1. CH₂CHC* on Si-terminated t-MoSi₂(112): RPBE//rev-vdW-DF2 (remark: the same calculation in rev-vdW-DF2 missed its lab check) ΔEf [CH₄(g)/H₂(g) reference] 3.53 eV
2. short-circuited Mo(110)/Pca2_1-Hf₀.₅Zr₀.₅O₂(001)/Mo(110) heterostructure, 8 cation planes thick, ordered alloy, bcc Mo strained to fit the film, abrupt single-domain model, polarization counted from cubic fluorite, with 1/2 N added for each outermost cation at its top interface: LDA on r²SCAN+rVV10 geometries (remark: not checked against measurements) interface-averaged electron Schottky barrier in the up-polarized state minus that in the down-polarized state 0.11 eV, energy per unit area for upward polarization relative to downward -0.19 J m-2
3. carbon (Fd3̄m), substitutional aluminum dopant, net spin 1 μB at charge 0 and 0 μB at charge -1: HSE06 (remark: such values missed their lab check) relaxation energy in charge state 0, from the equilibrium geometry of charge state -1 0.20 eV, HR factor, q = 0, starting at the q = -1 geometry 1.8, effective phonon energy at charge 0, 0/-1 configuration coordinate 108 meV, relaxation energy in charge state -1, from the equilibrium geometry of charge state 0 0.25 eV, HR factor, q = -1, starting at the q = 0 geometry 2.0, effective phonon energy at charge -1, 0/-1 configuration coordinate 123 meV
4. otherwise clean Si(001)-2×1, reaction Ga(CH3)2* → GaCH3* + CH3* (decomposition of an adsorbed fragment; the group's CH3 moves to a surface Si atom that is three or more bonds from its site, and its Ga atom bonds to a surface Si atom that is two bonds from its site) at the two atoms of one dimer (Si-Ga(CH3)2 and Si-CH3), 2.36 nm² cell: r²SCAN+rVV10 TS distance between the C and Si atoms that become bonded 2.39 Å, TS distance between the Ga and Si atoms that become bonded 4.00 Å, d(Ga–C) at the TS (bond cleaved) 2.13 Å, lower bound on the imaginary frequency of the transition state 210 cm-1